Simulation summary

| Formula | Space group | System | Method | Result | lab value |
|---|---|---|---|---|---|
| Mn3Ni3AsP2 | P-6 | -1.2% biaxial strain in the (0001) plane | PBEsol | cell parameter a 5.813 Å; lattice parameter c 3.472 Å; crystallographic density Dx 7.808 g/cm³; mean distance to the closest neighbouring atom 2.247 Å; minimum distance from As to its nearest neighbors 2.245 Å; largest As–ligand distance in the first coordination shell 2.245 Å | - |
| FeNi | P4/nmm | - | PBE | cell parameter a 2.496 Å; lattice parameter c 7.273 Å; crystallographic density Dx 8.396 g/cm³; mean distance to the closest neighbouring atom 2.496 Å; minimum distance from Fe to its nearest neighbors 2.496 Å; largest Fe–ligand distance in the first coordination shell 2.605 Å | FeNi (tetrataenite, P4/mmm): density = 8.275 g/cm³ (calculated from cell) |
| Cu5Ni2 | C2/m | ε_biax = -3% in the (001) plane | PBE | cell parameter a 7.768 Å; cell length b 3.501 Å; lattice parameter c 5.908 Å; crystallographic density Dx 9.105 g/cm³; mean distance to the closest neighbouring atom 2.468 Å; minimum distance from Ni to its nearest neighbors 2.463 Å | - |
| As2I2SnZr | P2/m | ε_biax = +3% in the (100) plane | PBE+D3(BJ) | cell parameter a 6.338 Å; cell length b 4.017 Å; lattice parameter c 7.101 Å; crystallographic density Dx 5.638 g/cm³; mean distance to the closest neighbouring atom 2.785 Å; minimum distance from Zr to its nearest neighbors 2.701 Å | - |